Simulation summary

formula; space group; system; functional; remark; result
Mg5AsP7; Cm; -; DFT (r2SCAN); -; maximum zone-centre phonon frequency ω_max of the modelled cell 506.2 1/cm
Ti6Nb2Pd3Pt; I4mm, No. 107; -; PET-OMAD-S (machine-learned potential); -; maximum zone-centre phonon frequency ω_max of the modelled cell 273.5 1/cm
MgCd2Ir2Ag; I4mm, No. 107; -; SevenNet-0 (machine-learned potential); doubtful: it relaxed to a cell whose proportions differ from the given one's by over 8%; "maximum zone-centre phonon frequency ω_max of the modelled cell 270.8 1/cm; excess enthalpy over a mechanical mixture of P4/mmm Mg3Ir2Ag and P4/mmm Cd3Ir2Ag -14.90 meV atom⁻¹"
Rb2Sc2F4BrCl3; I4mm, No. 107; -; DFT (r2SCAN); -; "maximum zone-centre phonon frequency ω_max of the modelled cell 572.9 1/cm; excess enthalpy over a mechanical mixture of P4/mmm RbScF2Cl2 and P4/mmm RbScF2Br2 2.032 meV atom⁻¹"
Li2CdSnTeSe3; Cm, No. 8; -; HISS; -; "maximum zone-centre phonon frequency ω_max of the modelled cell 344.4 1/cm; excess enthalpy over a mechanical mixture of I-42m Li2CdSnTe4 and I-42m Li2CdSnSe4 6.806 meV atom⁻¹"
ordered Mg0.25Zn1.75Si; P-43m, No. 215; -; HISS; -; "maximum zone-centre phonon frequency ω_max of the modelled cell 343.7 1/cm; excess enthalpy over a mechanical mixture of Fm-3m Mg2Si and Fm-3m Zn2Si 7.432 meV atom⁻¹"
NaIn2Cl3; C2/m, No. 12; -; DFT (PBEsol); -; maximum zone-centre phonon frequency ω_max of the modelled cell 184.3 1/cm
Zn3TaVO8; Cmc2_1, No. 36; -; hybrid DFT (HSE06); -; "maximum zone-centre phonon frequency ω_max of the modelled cell 906.2 1/cm; excess enthalpy over a mechanical mixture of Cmce Zn3V2O8 and Cmce Zn3Ta2O8 -1.877 meV atom⁻¹"
Rh3NiAl2; P4/mmm, No. 123; -; MACE-MPA-0 (machine-learned potential); -; maximum zone-centre phonon frequency ω_max of the modelled cell 324.2 1/cm
LaTaO4; I4_1/amd, No. 141; -; DFT (PBEsol); -; maximum zone-centre phonon frequency ω_max of the modelled cell 891.2 1/cm
ordered Mg0.25Cd0.75Se0.25Te0.5S0.25; Pm, No. 6; -; hybrid DFT (HSE06); -; "maximum zone-centre phonon frequency ω_max of the modelled cell 329.5 1/cm; excess enthalpy over a mechanical mixture of Amm2 MgCd3SeTe3 and Amm2 MgCd3SeS3 28.68 meV atom⁻¹"
ordered Mg0.75Zn0.25SiO3; C2, No. 5; -; DFT (r2SCAN); -; "maximum zone-centre phonon frequency ω_max of the modelled cell 1120 1/cm; excess enthalpy over a mechanical mixture of Ibam ZnSiO3 and Ibam MgSiO3 -2.020 meV atom⁻¹"
BaSr2Cu6Al3; C2/m, No. 12; -; DFT (PBEsol); -; "maximum zone-centre phonon frequency ω_max of the modelled cell 326.5 1/cm; excess enthalpy over a mechanical mixture of R-3m BaCu2Al and R-3m SrCu2Al 2.296 meV atom⁻¹"
ZrVBr6; P-31m, No. 162; at 3 GPa; SevenNet-l3i5+D3(BJ) (machine-learned potential); -; maximum zone-centre phonon frequency ω_max of the modelled cell 291.9 1/cm
wurtzite HgS; -; -; DFT (PBEsol); -; maximum zone-centre phonon frequency ω_max of the modelled cell 283.9 1/cm
Cs3La3Te5S; Cm, No. 8; -; DFT (PBEsol); -; "maximum zone-centre phonon frequency ω_max of the modelled cell 189.1 1/cm; excess enthalpy over a mechanical mixture of R3m CsLaTe2 and R3m CsLaS2 8.696 meV atom⁻¹"